Calculated properties

clean GaAs(111)A-2×2, neutral Ge atom on Ga's site, 1.66 nm² cell / r²SCAN+rVV10 / mean length of the Ge atom's bonds to the host (in the top atomic layer) 2.56 Å / mean length of the Ge atom's bonds to the host (in the third atomic layer) 2.48 Å / mean length of the Ge atom's bonds to the host (in the fifth atomic layer) 2.48 Å